First-principles data

[transition-state theory with Eckart tunneling on PW6B95-D3(BJ)//ωB97X-D3(BJ)] gas-phase reaction Al(CH3)3 + Si(OH)3(Si(OH)3) → Al(Si(OH)3)(CH3)2 + Si(OH)3(CH3), second reactant: a molecular model of an oxygen vacancy, which is an Si-Si bond; surface modeled: silica (remark: not checked against measurements; the pair has a much lower bound form, so the molecule may stay on the site instead; another of the model's groups binds in the highest saddle, which may lie too low): log10 of the rate constant in cm³ molecule⁻¹ s⁻¹ (100 °C, high-pressure limit) = -20.5, log10 of the rate constant in cm³ molecule⁻¹ s⁻¹ (200 °C, high-pressure limit) = -19.8, log10 of the rate constant in cm³ molecule⁻¹ s⁻¹ (300 °C, high-pressure limit) = -19.3, log10 of the rate constant in cm³ molecule⁻¹ s⁻¹ (400 °C, high-pressure limit) = -18.9
[r2SCAN meta-GGA] amorphous Ga-Zn oxide (Ga:Zn = 1:2), O atom (bonded to 4 Zn; 2.72 Å from the defect) at interstitial H (charge -1; as H on metal; nearest metals Zn at 1.7 Å, Zn at 1.8 Å, Zn at 2.7 Å, Zn at 3.0 Å and Zn at 3.3 Å) (remark: such values missed their lab check; a learned potential made the glass; usually not the lowest form at this charge; includes a lasting rearrangement of the glass): quadrupole coupling C_Q of ¹⁷O = 2.52 MHz, field-gradient asymmetry η = 0.63